Crystal & System & Method & Remark & Result \\
\hline
amorphous indium gallium oxide with an atomic In:Ga ratio of 3:1 & nearest metal to an H on metal at an O vacancy holding one H (charge +1) & HSE06 ΔSCF on r²SCAN geometries & not checked against measurements; a learned potential made the glass; some sites include a lasting rearrangement of the glass & In 3d XPS BE shift variability between sites where the probed atom is In (1 SD, n = 14) 0.19 eV \\
a-InGaZnO (In:Ga:Zn = 10:1:1) & metal atom (of those within 4 Å) whose 1s level changes most at an O vacancy (charge +2) & HSE06 ΔSCF on r²SCAN geometries & not checked against measurements; a learned potential made the glass; some sites aren't minima in HSE06; some sites include a lasting rearrangement of the glass & In 3d XPS BE shift variability between sites where the probed atom is In (1 SD, n = 26) 0.31 eV; Zn 2p XPS BE shift variability between sites where the probed atom is Zn (1 SD, n = 5) 0.27 eV \\